Calculated properties

Task: estimate the r²SCANh result for monoclinic Zn₂CdSTeSe (Cm) (remark: doubtful: it includes the strain energy of another functional's geometry).
Answer: E_mix (ref. CdZn₂STe₂ and CdZn₂SSe₂, both P3m1) 7.180 meV per atom